N2 Ta1 Ti1 (#189) was studied in PBEsol, where its lowest q = 0 optical phonon frequency ν_opt (minus sign if imaginary) equals 159.6 1/cm, its e-ph resistivity at 300 K (I ∥ ab) equals 19.32 μΩ·cm, its phonon-limited resistivity along the c axis at 300 K equals 49.75 μΩ·cm, its λ equals 0.426 and its electron mean free path at 300 K equals 4.466 nm. Within PET-OMat-S (machine-learned potential), wurtz-kesterite Cu2ZnSiS4 (+2% uniaxial strain along [100]) is found to have a strain energy per atom of 2.945 meV per atom and a uniaxial stress σ (positive in tension) of 2.611 GPa. Within PBEsol, C1 Se1 Ti1 Zr1 (#160) is found to have a lowest q = 0 optical phonon frequency ν_opt (minus sign if imaginary) of 190.4 1/cm. Mg2 S4 Te1 Zn3 (#160) (+0.75% biaxial strain in the (0001) plane) was studied in HSE06 (remark: without LO-TO splitting), where its highest-frequency Γ mode without LO–TO splitting equals 397 1/cm. Hg2 Te5 Zn3 (#160) (on the lattice of Cd3Hg2Te5) was studied in r2SCAN, where its lowest q = 0 optical phonon frequency ν_opt (minus sign if imaginary) equals 19.94 1/cm. Within HSE06, Pb5 S6 Sr1 (#12) is found to have a lowest q = 0 optical phonon frequency ν_opt (minus sign if imaginary) of 36.57 1/cm. CsPbO6I (P312) (at 20 GPa) was studied in r2SCAN, where its lattice constant a equals 5.444 Å, its c-axis length equals 4.974 Å, its mass density equals 7.324 g/cm^3, its mean nearest-neighbour distance equals 1.983 Å, its shortest center-to-vertex distance in the Cs coordination polyhedron equals 2.635 Å and its distance from cesium to the furthest atom in its first coordination sphere equals 2.635 Å. Lu1 Mg1 Y1 (#107) was studied in r2SCAN, where its mass density equals 5.625 g/cm^3, its mean nearest-neighbour distance equals 3.244 Å, its lattice constant a equals 3.675 Å, its c-axis length equals 12.60 Å and its mean Lu-site bond distance (CN = 14) equals 3.570 Å. Within HSE12s, Al1 Au1 Ir1 Zr1 (#216) is found to have a volume of 16.8 Å³/atom. Ca2 N1 Ni1 Pt1 (#123) was studied in r2SCAN, where its volume equals 17.3 Å³/atom. Within PET-OMat-S (machine-learned potential), Al3 Ga1 P3 Sb1 (#8) is found to have an incompressibility of 67 GPa. Be1 Os1 Si1 (#107) was studied in mBJ (remark: doubtful), where its directionally averaged hole effective mass (harmonic mean) equals 0.189 m₀.